Computed values

Li3SbS4 (P-43m), -0.5% biaxial strain in the (001) plane by r2SCAN meta-GGA → E_strained − E_unstrained 0.139 meV per atom, ⟨σ_∥⟩ (tension positive) -0.208 GPa
Cd2HgZnTe4 (P3m1, no. 156), +6.75% shear strain between [0001] and [11-20] by HISS → calculated energy gap 1.3 eV